Calculated properties

Crystal & System & Method & Q$_{Bader}$ of C (ground state) [e] & Final-state partial charge on C from Bader analysis, including the charge of the core hole [e] & Increase in the adsorbate's Bader electron population with the core hole (an overestimate of the charge transfer) & Range (max − min) of C 1s shifts over like atoms in the initial-state approximation [eV] \\
\hline
α-cristobalite SiO$_{2}$(101) with 4.9 Q³ silanols/nm² & C atom (bonded to 3 H and C; one of 3 alike) of intact adsorbed Al(OEt)3, coverage 0.61 per nm² & r²SCAN on r²SCAN+rVV10 geometries & 0.11 & -1.09 & 0.05 & 0.31 \\